| formula | symmetry | theory | volume [Å³/atom] |
|---|---|---|---|
| Zr4CN3 | P4/mmm | r²SCAN+D3(BJ) | 12 |